Computed values

GaNaSbH (space group P6_3mc) by SCAN (remark: doubtful: it includes the strain energy of another functional's geometry) -> ΔE_f -0.28 eV atom⁻¹
La6GePb2 (space group Amm2) by r2SCAN -> ΔE_f -0.68 eV atom⁻¹
SbAlBr6 (space group C2/m) by PBEsol+D3 (remark: doubtful: it includes the strain energy of another functional's geometry) -> ΔE_f -1.07 eV atom⁻¹
PtMn5 (space group Pmmm) by r2SCAN (remark: doubtful: a missing or small moment may come from starting with too little spin, or none) -> ΔE_f 0.42 eV atom⁻¹
CdCuAgSiTe4 (space group I-4) by PBEsol -> ΔE_f -0.10 eV atom⁻¹
RuIn3 (space group P42/mnm) by r2SCAN+rVV10 -> ΔE_f -0.23 eV atom⁻¹
MnBSi (space group P2_1/m) by PET-OMat-S (machine-learned potential) -> ΔE_f -0.34 eV atom⁻¹
Ir3GaC (space group Pm-3m) by PBEsol -> ΔE_f 0.34 eV atom⁻¹
K2AuCuTe2 (space group C2/m) by PBEsol+D3(BJ) -> ΔE_f -0.46 eV atom⁻¹
Al4Ru3 (space group R-3m) by MS-PBEl -> ΔE_f -0.53 eV atom⁻¹
RbBrCl2 (space group R-3m) by LDA (remark: doubtful: it includes the strain energy of another functional's geometry) -> ΔE_f -1.29 eV atom⁻¹ [observed: RbBrCl2 (phase not stated): formation enthalpy -1.26 eV/atom (298 K)]
C10H10Au2Cl2N2Se2 (space group P-1) by r2SCAN+D3(BJ) -> ΔE_f -0.04 eV atom⁻¹
NiPdFe3Mn3 (space group Cmcm) by MACE-MPA-0 (machine-learned potential) -> ΔE_f 0.07 eV atom⁻¹
CTe2 (space group Pbcn) by PBEsol (remark: doubtful: it includes the strain energy of another functional's geometry) -> ΔE_f 1.31 eV atom⁻¹
Sn2As2Te5 (space group P3m1), ordered, space group P3m1, 21% unlike pairs by rev-vdW-DF2 -> ΔE_f -0.13 eV atom⁻¹
Ta4Zr4SiGe3 (space group Pm) by BLYP (remark: doubtful: it includes the strain energy of another functional's geometry) -> ΔE_f -0.50 eV atom⁻¹
Li2PtF6 (space group Fm-3m) by SevenNet-0+D3(BJ) (machine-learned potential) -> ΔE_f -1.79 eV atom⁻¹
PdWSi (space group Pnma) by MACE-MPA-0 (machine-learned potential) (remark: doubtful: it relaxed to a cell whose proportions differ from the given one's by over 8%) -> ΔE_f -0.27 eV atom⁻¹
CrPtAl (space group P63/mmc) by LDA (remark: not the ground state; doubtful: it includes the strain energy of another functional's geometry) -> ΔE_f -0.33 eV atom⁻¹
NiCoFe2Pt (space group P4mm) by HSE06 (remark: doubtful: it includes the strain energy of another functional's geometry) -> ΔE_f -0.29 eV atom⁻¹
HfBaP2 (space group R-3m) by OFR2 -> ΔE_f -1.25 eV atom⁻¹
MoReO6 (space group P4/mmm) by PBEsol -> ΔE_f -1.82 eV atom⁻¹
NiCo2GeSi2 (space group P4/mmm) by RPA@PBEsol (remark: doubtful: it includes the strain energy of another functional's geometry) -> ΔE_f -0.12 eV atom⁻¹
PtCo2Ge4 (space group R-3m) by LDA (remark: doubtful: it includes the strain energy of another functional's geometry) -> ΔE_f -0.33 eV atom⁻¹